Computed values

When Hf3InB (#221) is calculated with r2SCAN, the volume is 19.3 A^3/atom.
When Tl2InAt3 (#71) is calculated with r2SCAN+rVV10, the Bader partial charge averaged over Tl sites is 0.51 e, the Bader partial charge averaged over In sites is 0.56 e and the Bader partial charge averaged over At sites is -0.53 e.